When Mo(NH₂)F₂* → Mo(NH)F₂* + H* on the Mo/N-terminated β-Mo₂N(001) surface is calculated with rev-vdW-DF2, the d_TS(N-H), breaking bond is 1.40 angstrom, the imaginary frequency of the transition state (magnitude, rigid slab) is 1288 1/cm, the q_Bader(ads) at the TS is -0.81 e and the E_ZPE(TS) − E_ZPE(IS) is -0.19 eV.
We ran LC-ωPBE-D3(BJ)/SMD//B3LYP-D4 on the aqueous oxidation of the Si-Si bond of Si(OH)-Si under the dimer of a nine-atom cage cut from Si(100) and capped with H (a cluster model of silicon) by H2O2 (reactants plus 3 explicit H2O, etchant conc. 1 M, multistep oxidative route) (remark: this method missed its lab check) and found that its maximum Gibbs energy rise from the reactants or any minimum to a later transition state at 25 °C is 104.6 kJ mol⁻¹ and its log10 of the Eyring rate constant per bond (s⁻¹) at 25 °C and 1 M etchant is -5.5.
When the reaction CHCH₂CCCHCHC* + O* → CHCHCCCHCHC* + OH* on the Ir(211) surface is calculated with rev-vdW-DF2 (remark: this method missed its lab check), the activation barrier with respect to the separately adsorbed reactants is 0.95 eV.
We ran rev-vdW-DF2 on the elementary step Al(CH₃)₂Cl* → Al(CH₃)Cl* + CH₃* on Al₃Sc(111) with mixed Al/Sc termination (remark: this method puts whole depositions too far uphill) and found that its reaction energy with each species adsorbed separately is -0.13 eV.
We ran rev-vdW-DF2 on SiH₄ adsorbed on the Rh(111) surface with 1.9 preadsorbed acetylacetonate ligands per nm² (1.57 nm² cell, acac: acetylacetonate) (remark: an adsorbed state may be short-lived; it may split as it lands) and found that its minimum bond length from adsorbed-species hydrogen to surface rhodium is 1.87 angstrom and its maximum Si-H bond length within the adsorbate is 1.54 angstrom.
We ran rev-vdW-DF2//r2SCAN+rVV10 on the etch step (*O)2SiF2 + HF(g) + HF(g) → (*O)SiF3 + *OH + HF(g) (HF breaking the Si-O back bond, with a second HF as the proton's relay) on α-quartz SiO₂(0001) with 9.7 OH per nm², all in geminal Si(OH)2 pairs (1.44 nm² slab cell) (remark: r2SCAN+rVV10 missed its lab check on barriers; a higher saddle may lie on the way; the saddle covers only a later part of the step) and found that its activation energy from the adsorbed state is 1.47 eV and its apparent activation barrier relative to the separated reactants is 0.35 eV.
We ran optB86b-vdW on a 4-layer stack of MoSi2N4 in AbBcBbA BcCaCcB CaAbAaC AbBcBbA stacking (stacking listed bottom to top, anions in uppercase) (remark: not checked against measurements) and found that its lattice constant set equal to that of the freestanding monolayer is 2.903 angstrom, its interlayer binding energy per interface is 26.88 meV/Å^2, its electrostatic potential offset between vacuum plateaus (top minus bottom) is 414.0 mV and its out-of-plane polarization P_2D (positive upward) is 3.666 pC/m.
We ran rev-vdW-DF2 on SiOCH(CH₂N(CH₃)₂)(CH₃)* on Cu(111) (remark: this method missed its lab check) and found that its ΔE_f (references: CH₄(g), NH₃(g), H₂O(g), SiH₄(g), H₂(g)) is 3.22 eV.
We ran PBEsol on tetragonal (P42/nmc) Hf0.5Zr0.5O2 with Sn on 18.8% of the cation sites (stress-free, one quasi-random Hf13Zr13Sn6O64 cell) (remark: not checked against measurements) and found that its pseudocubic short-axis length is 5.070 angstrom, its intermediate pseudocubic lattice parameter is 5.077 angstrom and its longest pseudocubic lattice parameter is 5.238 angstrom.
We ran r2SCAN+rVV10 on the etch step *WCl4 + *Cl → WCl5(g) (the W is an adatom, and takes Cl from the terrace) on (110) surface of tungsten carrying 5.3 Cl per nm² on the terrace (1.13 nm² slab cell) (remark: not checked against measurements; the open-shell product is less sure) and found that its ΔE_rxn (to separated products) is 5.96 eV and its E_des of the gaseous product is 5.52 eV.
When a Ga atom (bonded to 4 O at 1.81 to 1.87 Å) in non-crystalline In–Ga–Zn oxide with [In]:[Ga]:[Zn] = 2:1:1 (no defects, quench #6) is calculated with HSE06 on r2SCAN geometries (remark: such values missed their lab check; a learned potential made the glass; the sign means little, as η is near 1), the ⁷¹Ga quadrupole coupling constant (C_Q) is -12.8 MHz.
When an As atom occupying an O lattice site in α-gallium(III) oxide [R-3c] (defect charge -1, conc. 1E20 cm-3, w/o free-carrier scattering, directional avg.) is calculated with r2SCAN + T-matrix and Boltzmann transport (remark: this method missed its lab check on dopants that give free carriers; the defect's scattering is probably a little low), the LTC at 300 K with a 20 nm boundary MFP is 4.84 W m-1 K-1, the LTC at 300 K with a 100 nm boundary MFP is 6.71 W m-1 K-1 and the LTC at 300 K with a 1000 nm boundary MFP is 9.32 W m-1 K-1.